{"formula": "orthorhombic Ti2Sr2O5(110) slab", "sg": "No. 74", "case": "top layer TiO, then SrO, TiO2, SrO and TiO", "xc": "r²SCAN", "WF [eV]": 2.8}